Calculated properties

We ran optB88-vdW//r2SCAN+rVV10 on the reaction Mo(CO)6 → Mo(CO)5* + CO on dried a-SiO2 with strained, exposed Si sites and 1.4 free OH/nm² (cell footprint 1.45 nm²) (remark: r2SCAN+rVV10 missed its lab check on barriers; one patch of a glass that a learned potential made; the slab has a lower form) and found that its surface reaction barrier starting from the adsorbed state is 1.24 eV and its transition-state energy referenced to the reactants at infinite separation is 0.41 eV.
When the reaction BCl3 → BCl2* + Cl* (opening one of the surface's Si-Si bonds) on Si(100)-2×1:Cl, with a single Cl on every dimer atom (cell footprint 1.18 nm²) is calculated with r2SCAN+rVV10 (remark: this method missed its lab check on barriers), the surface reaction barrier starting from the adsorbed state is 2.94 eV and the transition-state energy referenced to the reactants at infinite separation is 2.69 eV.